Simulation summary

Task: estimate the rVV10 result for triclinic C$_{12}$H$_{12}$Br$_{12}$ (space group P-1, No. 2).
Answer: volume 16.2 Å³/atom

Q: What does DFT-PBEsol give for orthorhombic Ni$_8$Al$_2$P (space group Immm, No. 71) (uniaxial strain ε = +1.2% along [100])?
A: The volume is 11.2 Å³/atom.